First-principles data

With GGA-PBEsol, we obtain for RuCoCuAl in F-43m a DOS near E_F (about ±0.2 eV) of 1.185 states/eV per atom, an average Fermi velocity of 2.715 10⁵ m/s, a spin polarization near the Fermi level of -41.80 %, a maximum local spin moment of 0.982 Bohr magnetons, a direction-averaged Drude plasma frequency of 5.174 eV and a product of resistivity and electron mean free path, averaged over directions of 6.615 10⁻¹⁶ Ω m². Calculations on TiSi in Cmmm (uniaxial strain ε = -0.8% along [001]) with DFT-LDA yield a DOS near E_F (about ±0.2 eV) of 0.550 states/eV per atom, a strain energy of 0.450 meV atom⁻¹ and a uniaxial normal stress (compression negative) of -1.359 GPa.